Computed values

CsKZnSn in Amm2, neutral cesium vacancy, 32-atom cell, from the pure elements by DFT-PBEsol => formation energy 1.2 eV